{"compound": "cyclo[C(CH3)CH2CH2CH2CH](ads) on Ir(211)", "method": "rev-vdW-DF2", "smallest bond length between C of the adsorbate and Ir of the surface [Å]": 2.15, "smallest bond length between H of the adsorbate and Ir of the surface [Å]": 1.93, "longest C-C bond length in the adsorbate [Å]": 1.54, "C–H bond length in the adsorbate [Å]": 1.17}